Simulation summary

We ran r2SCAN on the PtHf2N (001) surface (space group Cmcm) and found that its surface energy γ is 1.92 J m⁻². We ran r2SCAN on the dilead trioxide (10-1) surface (space group P2_1/c) and found that its surface energy γ is 0.54 J m⁻². We ran r²SCAN+rVV10 on the GaIn2Zn3As3Te3 (100) surface (space group Pmm2) and found that its surface energy γ is 0.61 J m⁻². We ran r2SCAN on the AlHo2Ge2 (121) surface (space group Immm) and found that its surface energy γ is 1.09 J m⁻². We ran r²SCAN+rVV10 on the Cd4BH4I7 (10-12) surface (space group P3m1) and found that its surface energy γ is 0.16 J m⁻². When the (101) surface of Cd2ZnO3 (space group Imm2) is calculated with r2SCAN, the surface energy γ is 1.17 J m⁻². We ran r2SCAN on the AuZr (102) surface (space group P4mm) and found that its surface energy γ is 1.65 J m⁻². We ran r2SCAN on the Bi4Rh3Ni3Y6Sb2 (132) surface (space group Pmm2) (no spin) and found that its surface energy γ is 1.14 J m⁻².